Computed values

We ran DFT-PBEsol on ordered Ge0.25Si0.75 (Pmn21) (-0.75% biaxial strain in the (001) plane) and found that its calculated minimum vertical band gap is 0.531 eV.

We ran DFT-HSE06 on marcasite FeS2 (Pnnm) (-1% biaxial strain in the (001) plane) and found that its calculated minimum vertical band gap is 2.743 eV.